Calculated properties

We ran DFT-PBEsol on Ba2 Bi1 O9 Sc1 Zr2 [Cmmm, no. 65] and found that its absorption edge at α = 10 μm⁻¹ is 2.728 eV, its reflectance (589 nm) is 22.50 %, its real part of the complex refractive index at 589 nm is 2.805, its imaginary refractive index (589 nm) is 0.001, its real part of the complex refractive index at 193 nm is 2.143 and its imaginary refractive index (193 nm) is 1.485. We ran HLE17 on Al1 Ca2 O6 Ta1 [Fm-3m, no. 225] and found that its median photon energy of the optical transitions is 8.061 eV. We ran DFT (LDA) on Ag2 Ba1 S2 Se1 Te1 V1 [P1, no. 1] (on the lattice of BaAg2HfTeS2Se) and found that its average DOS within approximately ±0.2 eV of the Fermi level is 0.430 states/eV per atom, its spin polarisation of the electronic states near the Fermi level is 99.71 % and its highest spin magnetic moment among all atomic sites is 1.106 μ_B. When Ag1 Ba1 Bi1 Pd1 Sb1 [Pma2, no. 28] is calculated with SCAN+rVV10, the average DOS within approximately ±0.4 eV of the Fermi level is 0.383 states/eV per atom.